Crystal, Space group, System, Theory, Remark, Energy of substitution [eV]
La2InBi5, "Cmmm, no. 65", "Hg dopant on an In site (Hg_In), 1 in every 4 substituted", HSE06, -, 0.04
PbSnSSe, "Cm, no. 8", "P dopant on a S site (P_S) (site 1 of 2), 1 in every 9 substituted", r2SCAN, doubtful, 1.30
FeIn2O4, "I41/amd, no. 141", "Cu dopant on a Fe site (Cu_Fe), 1 in every 4 substituted", HSE06, doubtful: it includes the strain energy of another functional's geometry, 1.96
NiAs-type MgTe, P63/mmc, "Ta substituting for Mg, 1 in 36", AM05, doubtful: it includes the strain energy of another functional's geometry, 3.17
Mg2ZnWO6, "R3, no. 146", "Ca dopant on a Mg site (Ca_Mg) (site 2 of 2), 1 in every 8 substituted", r²SCAN+rVV10, -, -0.38
D022 TaAl3, -, "Be dopant on an Al site (Be_Al) (site 1 of 2), 1 in every 27 substituted", PET-MAD-S 1.6 (machine-learned potential), -, 0.53
SrMnNiAs2, "I-4m2, no. 119", "Co dopant on a Mn site (Co_Mn), 1 in every 5 substituted", r2SCAN, -, 0.78
Cs2KRhF6, "Fm-3m, no. 225", "Ba dopant on a K site (Ba_K), 1 in every 4 substituted", PBEsol, -, -1.03
Na2ThF6, P321, "O substituting for F (3-fold site), 1 in 18", HSE06, -, 4.07
InAl2C, "P63/mmc, no. 194", "Zn dopant on an In site (Zn_In), 1 in every 8 substituted", r²SCAN+rVV10+SOC, -, 0.28
V2Te, "P4/nmm, no. 129", "Se dopant on a Te site (Se_Te), 1 in every 8 substituted", HSE06+D3(BJ), -, -0.81
D019 Ti3Al, -, "Cd dopant on a Ti site (Cd_Ti), 1 in every 18 substituted", HSE06, doubtful: it includes the strain energy of another functional's geometry, 0.93
La2ScRh4Ge3, "C222, no. 21", "Sb dopant on a Ge site (Sb_Ge) (8-fold site), 1 in every 9 substituted", PET-OMat-S (machine-learned potential), -, -0.23
CaFePN, P4/nmm, "Zr substituting for Ca, 1 in 8", r2SCAN, -, 0.06
MgPb2SnSe4, "P-1, no. 2", "Cl dopant on a Se site (Cl_Se) (next to 1 Mg, 3 Pb and 2 Sn), 1 in every 16 substituted", r2SCAN, -, 0.00
WMoS2Se2, -, "Cl dopant on a S site (Cl_S) (next to 2 Mo and 1 W) in a sheet, 1 in every 12 substituted", SevenNet-0 (machine-learned potential), -, 0.03
Nb5AlSn2, "C2/c, no. 15", "Hf dopant on a Nb site (Hf_Nb) (15-fold site), 1 in every 20 substituted", r²SCAN+SOC, doubtful: it includes the strain energy of another functional's geometry, -0.29
Mo4S2Se3Te3, "P1, no. 1", "I dopant on a Te site (I_Te) (site 2 of 3), 1 in every 6 substituted", r²SCAN+D3(BJ), -, 0.78
SnSSe, "P63mc, no. 186", "In dopant on a Sn site (In_Sn), 1 in every 8 substituted", rVV10, doubtful: it relaxed to a cell whose proportions differ from the given one's by over 8%, 0.37
HfFeCo4, "F-43m, no. 216", "Al dopant on a Co site (Al_Co), 1 in every 16 substituted", HSE06, doubtful: the cell isn't fully relaxed, -0.99
HfSTe, P-3m1, "Bi substituting for Te, 1 in 8", PET-OMAD-S (machine-learned potential), doubtful: it includes the strain energy of another functional's geometry, 1.49
Pt4CuAl3, "C2/m, no. 12", "Sn dopant on an Al site (Sn_Al) (next to 4 Al and 8 Pt), 1 in every 12 substituted", r²SCAN+SOC, doubtful: it includes the strain energy of another functional's geometry, 2.63
wurtz-stannite Ag2CdSiS4, -, "As dopant on a S site (As_S) (site 1 of 3), 1 in every 16 substituted", vdW-DF-C09, doubtful: it includes the strain energy of another functional's geometry, 1.98
Mg2HfCu9, R-3m, "Li substituting for Cu (site 1 of 3), 1 in 36", PBEsol, -, 0.26